Calculated properties

| crystal | symmetry | system | functional | remark | result |
|---|---|---|---|---|---|
| Au2SnBi2 | P21/m | (010) surface, 8.6 Å film | PBEsol | - | work function Φ 4.1 eV |
| tetragonal Y₂ZrAs₃ | I4/mmm | (110) surface plane, 11.3 Å film | r2SCAN+D3(BJ) | doubtful: it includes the strain energy of another functional's geometry | E_surf 0.9 J m-2 |
| fluorite-type PtSn₂ | - | Cd-for-Pt substitution (Cd_Pt), 1 in 8 | r2SCAN | doubtful | mean density of states in a window of roughly ±0.4 eV centred on EF 0.403 states/eV per atom |
| monoclinic Ba₄PbAt₄ | C2/m | (110) surface plane, 9.6 Å film | HSE06 | - | mean nearest-neighbour distance 3.407 Å; height difference between the highest and lowest nuclei in the film 9.556 Å; closest atom–atom distance 3.226 Å |
| orthorhombic Mg₂CrFeAl₂O₈ | Imm2 | - | r2SCAN | not the ground state | ΔHf -2.7 eV per atom |
| orthorhombic Ta₆NbN₇ | Amm2 | neutral interstitial N (Nᵢ), 28-atom cell | vdW-DF3-opt2 | - | mean density of states in a window of roughly ±0.4 eV centred on EF 0.167 states/eV per atom |
| orthorhombic Sn₃GeO₈ | C222 | neutral Sn vacancy (V_Sn) (site 1 of 2), 36-atom cell, from the pure elements | HSE06 | doubtful: it includes the strain energy of another functional's geometry | defect formation energy 12.4 eV |
| tetragonal AuAgIn | I4mm | (110) surface plane, 9.0 Å film | OFR2 | - | work function Φ 4.2 eV |
| CoCu₄ | - | film with its surfaces parallel to the (0001) planes, about 10 Å thick ({111} on the underlying cubic axes), with Fe for the outermost Cu | PBEsol | - | mean density of states in a window of roughly ±0.2 eV centred on EF 1.074 states/eV per atom; spin polarisation in the vicinity of the Fermi level -57.66 %; maximum local spin moment 2.514 μB |
| Hf4PdGa | P4/mcc | In substituting for Pd, 1 in 4 | r2SCAN | - | mean density of states in a window of roughly ±0.4 eV centred on EF 0.951 states/eV per atom |
| tetragonal Nb₁₄ZnSn | P4/mmm | neutral Nb vacancy (V_Nb) (site 3 of 5), 32-atom cell, from the pure elements | HSE06 | doubtful: it includes the strain energy of another functional's geometry | defect formation energy 1.6 eV |
| monoclinic BaYCuSe₃ | P2₁/m | - | mBEEF | - | average volume per atom 28 Å^3/atom |